[LDA] w-BN, +0.5% (10-10) biaxial strain: E_strained − E_unstrained = 0.946 meV per atom, average of the two in-plane principal stresses (tension taken as positive) = 5.217 GPa
[LDA] Ta₂Nb₂AsBi₃ [No. 5], +1% (001) biaxial strain (remark: doubtful): E_strained − E_unstrained = 3.822 meV per atom
[GGA-PBEsol] cubic perovskite KNbO₃, +1.5% (001) biaxial strain: E_strained − E_unstrained = 7.470 meV per atom, average of the two in-plane principal stresses (tension taken as positive) = 6.419 GPa
[GGA-PBEsol] AuAgPb3 [C2], -4.5% uniaxial strain along [001] (remark: doubtful): E_strained − E_unstrained = 1.641 meV per atom